Computed values

Formula  Space group  Case  Method  Remark  Result
GeTe (germanium monotelluride)  Pnma  conduction-band electrons  r²SCAN with spin–orbit coupling  The undoped crystal's own electrons and holes change the coefficient by 10 μV/K or more up to 10¹⁹ per cm³ at 600 K and up to 10¹⁹ at 900 K, and the second set's often at heavier doping and lower temperature too. Those values hang on the gap, and on giving electrons and holes the same relaxation time. r2SCAN usually makes a gap too narrow. HSE06 gives these bands a gap of 0.48 eV  Seebeck coefficient at 300 K (doping 1e+18 per cm³) -450 μV/K; Seebeck coefficient at 300 K (doping 1e+19 per cm³) -260 μV/K; Seebeck coefficient at 300 K (doping 1e+20 per cm³) -87 μV/K; Seebeck coefficient at 300 K (doping 1e+21 per cm³) -30 μV/K
TlF3 (thallium trifluoride)  Pnma  mobile holes (h⁺)  r²SCAN with spin–orbit coupling  The holes are so heavy that they may hop rather than move in bands, which the calculation assumes  Seebeck coefficient at 600 K (doping 1e+18 per cm³) 875 μV/K; Seebeck coefficient at 600 K (doping 1e+19 per cm³) 676 μV/K; Seebeck coefficient at 600 K (doping 1e+20 per cm³) 478 μV/K; Seebeck coefficient at 600 K (doping 1e+21 per cm³) 278 μV/K
colquiriite-type LiCaNiF6  -  -  r²SCAN+U  -  highest phonon frequency 588 cm-1; highest longitudinal phonon frequency at gamma 585 cm-1; mean phonon frequency 288 cm-1; Debye temperature of the mean phonon frequency 552 K; widest phonon gap 9 cm-1; zero point energy 53.5 meV/atom
RuOCl2  Immm  600 K  r²SCAN+rVV10  These force constants put the top of the spectrum at 860 cm⁻¹, where frozen waves give 912, so the fit is doubtful  median speed (heat carriers along the best direction) 4.5 km/s; median lifetime (heat carriers along the best direction) 4.1 ps